First-principles data

When cubic F6GaY [Fm-3m, no. 225] is calculated with SevenNet-0 (machine-learned potential), the VRH shear modulus G is 36.70 GPa, the aggregate Young's modulus Y (VRH) is 97.31 GPa, the elastic tensor component C11 is 218.0 GPa, the elastic tensor component C12 is 30.60 GPa, the elastic tensor component C44 is 17.23 GPa and the isotropic Poisson ratio (VRH) is 0.326.

When orthorhombic Cu2O3Sr [Cmmm, no. 65] (-1.5% [001] uniaxial strain) is calculated with DFT-r2SCAN, the volume is 13.1 Å3/atom.

When hexagonal O2SSbZr4 [P-6m2, no. 187] (sheared by +1.5% between the [0001] and [1-100] axes) is calculated with DFT-HSE06, the DOS within ~0.2 eV of EF is 0.366 states/eV per atom, the strain-induced change in total energy is 0.888 meV/atom and the shear stress is 1.198 GPa.

When LiHfRhPb [F-43m] is calculated with DFT-HSE06, the calculated band gap Eg is 1.57 eV.

We ran DFT-HSE06 on CsDyO2 [R-3m] (on the lattice of RbDyO2) and found that its largest single-site spin moment (m_max) is 4.878 μ_B.

When orthorhombic AlNbO4 (aluminum orthoniobate) [Cmcm, no. 63] is calculated with BLYP, the calculated band gap Eg is 3.82 eV.

We ran DFT (LDA) on tetragonal Ce2S2Te [I4/mmm, no. 139] and found that its net magnetic moment μ is 0.40 μB per atom.

We ran PET-OMAD-S (machine-learned potential) on tetragonal ordered In0.5Ga0.5P0.25Sb0.75 [P4mm, no. 99] and found that its volume is 24.8 Å3/atom.